Calculated properties

crystal  symmetry  method  result
TiRhIrCu  F-43m  r2SCAN  N(E$_{F}$) 0.83 per eV per atom
rubidium protactinium neptunium sulfide Rb$_{3}$PaNp$_{3}$S$_{8}$  R$\bar{3}$m  r²SCAN+rVV10  mean atoms-in-molecules (AIM) basin volume for Rb 28.5 Å^3; mean atoms-in-molecules (AIM) basin volume for Pa 20.4 Å^3; mean atoms-in-molecules (AIM) basin volume for Np 21.4 Å^3; mean atoms-in-molecules (AIM) basin volume for S 33.4 Å^3
rubidium indium vanadium oxide Rb$_{3}$InV$_{2}$O$_{8}$  P$\bar{3}$m1  r2SCAN  rubidium 4p occupation number per atom 6.0; Rb 4p-band center vs. VBM (occupied states) -8.60 eV; indium 5s occupation number per atom 0.5; In 5s-band center vs. VBM (occupied states) -5.13 eV; indium 5p occupation number per atom 0.7; In 5p-band center vs. VBM (occupied states) -3.45 eV
BaCu$_{2}$(AsO$_{4}$)$_{2}$  P2$_{1}$/c  HSE06  computed smallest direct gap 4.15 eV
platinum selenide PtSe$_{4}$  P2$_{1}$/c  r²SCAN+rVV10  N_5d(E$_{F}$) of Pt in states/(eV·Pt atom) 0.25; N_4p(E$_{F}$) of Se in states/(eV·Se atom) 0.18
cesium rubidium gadolinium fluoride CsRb$_{2}$GdF$_{6}$  C2/m  r2SCAN  E$_{hull}$ 38 meV atom⁻¹; cohesive energy per atom 4.64 eV atom⁻¹; mass per unit volume 4.17 g/cm³
intermetallic MnPd$_{2}$  Pnma  r2SCAN  electric field gradient (EFG) V$_{zz}$ at manganese nuclei -1.28 ×10²¹ V/m²; Mn-site field-gradient asymmetry parameter 0.82; modulus of the manganese nuclear quadrupole coupling e²Qq/h 10.2 MHz; highest pure quadrupole resonance frequency of manganese 2.77 MHz
GeSbTe3  R3m  r²SCAN+rVV10  bulk modulus B$_{0}$ 33 GPa
MgPdInSn  P3m1  r2SCAN  ratio of absorption cross-section to particle volume for a small sphere suspended in water at wavelengths of 400 to 700 nm 14 μm²/μm³; ratio of absorption cross-section to particle volume for a small sphere suspended in water at wavelengths of 700 to 1350 nm 4.9 μm²/μm³
CaSc2Co9  R-3m  r2SCAN  modulus of the scandium nuclear quadrupole coupling e²Qq/h 4.63 MHz; highest pure quadrupole resonance frequency of scandium 0.992 MHz
potassium strontium neptunium telluride K$_{2}$SrNpTe$_{4}$  P2/m  r²SCAN+rVV10  VB1–VB2 splitting in the spin channel of the VBM 0.14 eV
strontium lanthanum tin oxide Sr$_{2}$La$_{4}$Sn$_{3}$O$_{2}$  I4/mmm  r2SCAN  La–O nearest-neighbor distance 2.53 Å; Sr–O nearest-neighbor distance 2.66 Å; La–Sn nearest-neighbor distance 3.36 Å
strontium silver zinc silicide SrAgZnSi$_{2}$  I$\bar{4}$m2  r2SCAN  real part of the relative permittivity at 633 nm 4.9; imaginary part of the dielectric function at 633 nm 16
YAc$_{3}$P$_{2}$N$_{6}$  P$\bar{3}$m1  r²SCAN+SOC  spin-splitting energy ΔE (VB) 0.00 meV; valence-band spin-splitting coefficient α 0.00 eV Å; spin splitting of the conduction band 0.00 meV; coefficient α of the linear-in-k spin splitting in the conduction band 0.00 eV Å
CeEuV2O8  I-4m2  r2SCAN  mean Bader effective charge Q$_{B}$ of Ce 2.38 e; mean Bader effective charge Q$_{B}$ of Eu 2.03 e; mean Bader effective charge Q$_{B}$ of V 2.26 e; mean Bader effective charge Q$_{B}$ of O -1.12 e
PdAsTe$_{4}$  P2/m  r²SCAN+rVV10  spectral width of the hyperbolic regime 0.00 eV; average interband dielectric loss factor ε″ over the 800–2500 nm band 36